Simulation summary

1. BaPbNbVO6 (space group F-43m): r2SCAN, with independent particles film's extinction coefficient k at 248 nm 1.44, film's refractive index n at 248 nm 3.13
2. NaY3Se4 (space group R-3m, rhombohedral): r2SCAN, with independent particles film's extinction coefficient k at 248 nm 1.29, film's refractive index n at 248 nm 2.65
3. Ba4IrO6 (space group R-3c, rhombohedral): r2SCAN with the gap of HSE06, with independent particles film's extinction coefficient k at 248 nm 0.22, film's refractive index n at 248 nm 2.30
4. Re5Al3 (space group P4/nmm): r2SCAN, with independent particles film's extinction coefficient k at 248 nm 3.15, film's refractive index n at 248 nm 2.48
5. Zr5Ta2Nb5O5N15 (space group Cm, monoclinic): r2SCAN with the gap of HSE06, with independent particles film's extinction coefficient k at 248 nm 1.60, film's refractive index n at 248 nm 2.81
6. Pt5P5HS5Cl2 (space group Cc, monoclinic): r2SCAN with the gap of HSE06, with independent particles film's extinction coefficient k at 248 nm 1.66, film's refractive index n at 248 nm 2.74
7. Li8InGa7Te16 (space group P-4, tetragonal): r2SCAN+rVV10 with the gap of HSE06, with independent particles film's extinction coefficient k at 248 nm 1.59, film's refractive index n at 248 nm 2.79
8. BaCa2SbN (space group P63/mmc, hexagonal): r2SCAN with the gap of HSE06, with independent particles film's extinction coefficient k at 248 nm 2.30, film's refractive index n at 248 nm 2.20
9. Ca4PbTe5 (space group R-3m, rhombohedral): r2SCAN+rVV10 with the gap of HSE06, with independent particles film's extinction coefficient k at 248 nm 2.25, film's refractive index n at 248 nm 1.83
10. Bi3SbSe3 (space group P21/m): r2SCAN+rVV10 with the gap of HSE06, with independent particles film's extinction coefficient k at 248 nm 2.55, film's refractive index n at 248 nm 1.08
11. LaNiP2 (space group Pnma, orthorhombic): r2SCAN, with independent particles film's extinction coefficient k at 248 nm 1.91, film's refractive index n at 248 nm 2.20
12. TlSbO2 (space group I-4, tetragonal): r2SCAN with the gap of HSE06, with independent particles film's extinction coefficient k at 248 nm 1.42, film's refractive index n at 248 nm 2.67
13. Tl2Ti2O7 (space group P21/c): r2SCAN with the gap of HSE06, with independent particles film's extinction coefficient k at 248 nm 1.44, film's refractive index n at 248 nm 3.04
14. Bi4GeO7Te (space group Pmc21, orthorhombic): r2SCAN with the gap of HSE06, with independent particles film's extinction coefficient k at 248 nm 1.87, film's refractive index n at 248 nm 2.45
15. Ir4Bi3Sb2S3 (space group R3, rhombohedral): r2SCAN+rVV10, with independent particles film's extinction coefficient k at 248 nm 2.64, film's refractive index n at 248 nm 2.49
16. InTi2O5 (space group C2/m, monoclinic): r2SCAN with the gap of HSE06, with independent particles film's extinction coefficient k at 248 nm 1.20, film's refractive index n at 248 nm 2.80
17. Cu5Co4AlO10 (space group R-3m, rhombohedral): r2SCAN+U with the gap of HSE06, with independent particles film's extinction coefficient k at 248 nm 1.63, film's refractive index n at 248 nm 2.81
18. Ta2Nb2C3S2 (space group R3m): r2SCAN+D4, with independent particles film's extinction coefficient k at 248 nm 2.12, film's refractive index n at 248 nm 2.66
19. SrLa2Se4 (space group I-42d, tetragonal): r2SCAN with the gap of HSE06, with independent particles film's extinction coefficient k at 248 nm 1.61, film's refractive index n at 248 nm 2.84
20. VMoO5F (space group P31m): r2SCAN+U with the gap of HSE06, with independent particles film's extinction coefficient k at 248 nm 1.24, film's refractive index n at 248 nm 3.07
21. Li6SbTe2 (space group P-3m1, trigonal): r2SCAN+D4, with independent particles film's extinction coefficient k at 248 nm 1.69, film's refractive index n at 248 nm 3.44
22. Mg2GeTe4 (space group I-42m, tetragonal): r2SCAN with the gap of HSE06, with independent particles film's extinction coefficient k at 248 nm 1.69, film's refractive index n at 248 nm 3.08
23. CaCu3Ti4O12 (space group Im-3): r2SCAN+U with the gap of HSE06, with independent particles film's extinction coefficient k at 248 nm 1.14, film's refractive index n at 248 nm 2.84
24. BaTa3Nb5O14 (space group Pmc21, orthorhombic): r2SCAN with the gap of HSE06, with independent particles film's extinction coefficient k at 248 nm 0.66, film's refractive index n at 248 nm 2.70
25. Ta5Pd3Se (space group P4/nmm, tetragonal): r2SCAN, with independent particles film's extinction coefficient k at 248 nm 2.55, film's refractive index n at 248 nm 2.40
26. Mg3CdTe4 (space group Pmn21, orthorhombic): r2SCAN with the gap of HSE06, with independent particles film's extinction coefficient k at 248 nm 1.58, film's refractive index n at 248 nm 3.08
27. LiAgIn2Te4 (space group I-4, tetragonal): r2SCAN+rVV10 with the gap of HSE06, with independent particles film's extinction coefficient k at 248 nm 1.86, film's refractive index n at 248 nm 2.63
28. Sc2CO (space group R-3m): r2SCAN, with independent particles film's extinction coefficient k at 248 nm 1.33, film's refractive index n at 248 nm 2.69
29. Ba2BiAlSe5 (space group Pnma, orthorhombic): r2SCAN with the gap of HSE06, with independent particles film's extinction coefficient k at 248 nm 1.26, film's refractive index n at 248 nm 2.61
30. Ba5Nb5O14 (space group P2/m, monoclinic): r2SCAN, with independent particles film's extinction coefficient k at 248 nm 0.66, film's refractive index n at 248 nm 2.62
31. Gd2Ir3Zn (space group R-3m, rhombohedral): r2SCAN, with independent particles film's extinction coefficient k at 248 nm 2.22, film's refractive index n at 248 nm 1.74
32. Hg5Al2Te8 (space group I-4m2, tetragonal): r2SCAN with the gap of HSE06, with independent particles film's extinction coefficient k at 248 nm 1.63, film's refractive index n at 248 nm 2.44